DFT results

At the DFT-r2SCAN level, orthorhombic Ga2 Pd5 [Pnma, #62] shows a Fermi-level density of states of 0.25 per eV per atom. According to DFT-r2SCAN, monoclinic Cu5 Fe1 S4 [Pm, #6] has a Fermi-level density of states of 0.090 per eV per atom. At the DFT-r2SCAN level, monoclinic Cu2 Hg1 S1 Se3 Sn1 [Cm, #8] shows a Fermi-level density of states of 0.006 per eV per atom. At the DFT-r2SCAN level, tetragonal Cr1 K2 N4 P1 [I-4, #82] shows a Fermi-level density of states of 0.075 per eV per atom.